First-principles data

At the harmonic transition-state theory on optB88-vdW//rev-vdW-DF2 level, the reaction MoO2(acac)2* → MoO2(acac)* + acac* on Mo(321) precovered with 9.0 NH per nm² (1.67 nm² cell, acac: acetylacetonate) (remark: the same calculation in rev-vdW-DF2 missed its lab check on clean surfaces' barriers; the barrier may be far too high, as the path may not begin at the reactant's lowest pose; the surface itself rearranges; the layer rearranges into a higher form than its reference, and a lower one may exist; the search may have missed a lower arrangement of the layer; any barrier to entering the layer is left out; only an estimate, as no saddle converged; may be too fast, as any rise to the separated fragments isn't counted) shows a log10 of the reaction probability per collision from the gas (300 °C, if the layer doesn't block it) of 0.0. At the harmonic transition-state theory on r²SCAN+rVV10//rev-vdW-DF2 level, the surface reaction CH$_{3}$CH(CH$_{3}$)OH_ads → CH$_{3}$CH(CH$_{2}$)OH_ads + H_ads on Ru(0001) with 5.9 × 10¹⁴ cm⁻² of preadsorbed Cl (slab area 1.02 × 10⁻¹⁴ cm² per cell) (remark: the same calculation in rev-vdW-DF2 missed its lab check on clean surfaces' barriers; any barrier to entering the layer is left out; may be too fast, as any rise to the separated fragments isn't counted) shows a log10 of the reaction probability per collision from the gas (300 °C, if the layer doesn't block it) of -0.7.